InN4Sc3 [R-3m] (-1.5% uniaxial deformation along [1-100]) was studied in PBE, where its lattice parameter a equals 3.201 Å, its cell parameter along the c axis equals 31.48 Å, its calculated density equals 5.401 g cm⁻³, its mean nearest-neighbor separation equals 2.244 Å, its d_min(In–first shell) equals 2.300 Å and its longest In–neighbour distance in the first coordination sphere equals 2.332 Å.
Sc2AlN3 [P-3m1] was studied in PBE, where its computed band gap equals 0.4 eV.
Sc2Se3 [R-3m] was studied in r2SCAN+rVV10 (remark: without LO-TO splitting), where its maximum zone-center phonon frequency (no LO-TO splitting) equals 297 1/cm.
Within PET-OMAD-S (machine-learned potential), AlInN8Y6 [C2/m] (-0.75% uniaxial deformation along [100]) is found to have a lowest zone-center optical phonon frequency (negative if imaginary) of -63.16 1/cm.